First-principles data

orthorhombic Sc₂RhGa₈ [Cmmm], Ta substitutional on Sc, on 1 of 6 sublattice sites by r²SCAN => unit-cell parameter a 5.860 Å, b-axis length 5.867 Å, c-axis length 10.67 Å, average distance from the dopant site to its 12 nearest neighbors 2.859 Å, ΔV/V (per-atom volumes) -0.883 %
TaTe4 [C2/c], Co substituting for Ta, 1 in 6 by TM (remark: doubtful: it includes the strain energy of another functional's geometry) => ΔE_sub 2.14 eV
KIBr6 [P-1] by HSE => calculated widest gap in the density of states around EF 2.733 eV, calculated E_LUMO − E_HOMO 2.733 eV
WRu12 [Im-3], (001) surface, 7.1 Å film by HSE (remark: doubtful: it includes the strain energy of another functional's geometry) => surface energy per unit area 3.01 J m⁻²
RbAgO2 [C2/c], (100) surface, 16.3 Å film by r²SCAN+D3(BJ) => surface energy per unit area 0.58 J m⁻²
In2GaP2As [P-3m1] by GGA-PBEsol => DOS near EF (about ±0.2 eV) 0.468 states/eV per atom, Voigt–Reuss–Hill shear modulus 32.69 GPa, Young's modulus (Voigt–Reuss–Hill average) 86.72 GPa, elastic stiffness c11 122.1 GPa, elastic stiffness c12 62.80 GPa, elastic stiffness c13 65.42 GPa
Ti2Fe3As2 [R3m], neutral Ti vacancy (11-fold site), 28-atom cell by GGA-PBEsol => mean outward relaxation of the nearest neighbours around the defect -0.023 Å, maximum host-atom displacement Δr_max 0.086 Å
rhombohedral InSbTe₂(101̄0) surface [R3̄m], t_film = 7.7 Å by HSE => calculated band-gap energy 0.59 eV
orthorhombic Co₂Ni₂GeSi₃ [Fmm2] by HSE => calculated band-gap energy 0.00 eV
orthorhombic WTiMo₂Se₈ [Imm2], neutral Se vacancy (site 4 of 4), cell size N_atoms = 24 by HSE => DOS near EF (about ±0.4 eV) 0.131 states/eV per atom
HfNi4P2 [P42/mnm], (001) surface, 3.5 Å film by HSE (remark: doubtful) => calculated band-gap energy 0.22 eV
tetragonal Ba₂RuRhGe₂ [P4̄m2] by GGA-PBEsol => DOS near EF (about ±0.4 eV) 0.584 states/eV per atom
hexagonal LaZnIn [P6₃mc], Sn substitutional on In, on 1 of 8 sublattice sites by r²SCAN => DOS near EF (about ±0.4 eV) 0.389 states/eV per atom
tetragonal CaNbIr₂Al(100) surface [I4̄m2], t_film = 4.1 Å by SevenNet-0 (machine-learned potential) => surface energy per unit area 1.22 J m⁻²
In2B2As3Sb [P1] by OFR2 => reflectivity R(λ = 589 nm) 41.54 %, refractive index at 589 nm 4.274, extinction coefficient at 589 nm 1.194, refractive index at 193 nm 1.140, extinction coefficient at 193 nm 2.507
rock-salt radium oxide(110) surface, t_film = 16.0 Å by r²SCAN => IP 2.52 eV
trigonal CaScCu₂Ge₂ [P3̄m1] by LDA => DOS near EF (about ±0.2 eV) 0.419 states/eV per atom
Pt4Ni2GeSi2 [Pm], In substituting for Si (site 2 of 2), 1 in 8 by PET-OMat-S (machine-learned potential) => ΔE_sub 1.84 eV
monoclinic ZrTiI₄ [Cm], nanosheet, 1-layer by r²SCAN+D3(BJ) => IP 4.31 eV
trigonal La₂Pd₄InAl [P3̄m1] by HSE => DOS near EF (about ±0.4 eV) 0.396 states/eV per atom
monoclinic Cu₂CdSiS₂Te₂ [C2], Br substitutional on Te, on 1 of 8 sublattice sites by r²SCAN => unit-cell parameter a 12.27 Å, b-axis length 5.819 Å, c-axis length 5.787 Å, average distance from the dopant site to its 4 nearest neighbors 2.739 Å, ΔV/V (per-atom volumes) 0.354 %
trigonal Ba₃ScTi₂O₉ [P3̄m1], Bi substitutional on Ti, on 1 of 4 sublattice sites by rMS-RPBEl (remark: doubtful: it includes the strain energy of another functional's geometry) => ΔE_sub 5.93 eV
orthorhombic Mg₃Ag₃Zn₂(100) surface [Immm], t_film = 6.7 Å by HSEsol (remark: doubtful: it includes the strain energy of another functional's geometry) => surface energy per unit area 1.09 J m⁻²
tetragonal SrInP(110) surface [P4/nmm], t_film = 9.1 Å by GGA-PBEsol (remark: doubtful) => WF 3.92 eV
trigonal TiRhP [P31m] by r²SCAN => unit-cell parameter a 6.251 Å, c-axis length 3.653 Å
orthorhombic Pt₅In₂Ga [Pbam] by r²SCAN => heat of formation -0.54 eV per atom
orthorhombic WCo₃(100) surface [Pmmn], t_film = 6.1 Å by r²SCAN => DOS near EF (about ±0.2 eV) 0.766 states/eV per atom, spin polarisation of the electronic states near the Fermi level -29.23 %, highest spin magnetic moment among all atomic sites 1.435 μ_B
rhombohedral Pt₃Cu₂(101̄1) surface [R3̄m], t_film = 9.4 Å by N12 => WF 4.90 eV
KB2TaO6 [Pmn21] by TASK => calculated widest gap in the density of states around EF 4.926 eV, calculated E_LUMO − E_HOMO 4.926 eV
tetragonal Ag₄SnSb(110) surface [P4/mmm], t_film = 7.8 Å by GGA-PBEsol => surface energy per unit area 0.49 J m⁻²
Ti5Cu3Al2 [P3m1], neutral Al-on-Ti antisite (site 4 of 5), 40-atom cell by r²SCAN => mean outward relaxation of the nearest neighbours around the defect -0.015 Å, maximum host-atom displacement Δr_max 0.059 Å
Mg4RhAu2Ag [R-3m] by r²SCAN => DOS near EF (about ±0.2 eV) 0.316 states/eV per atom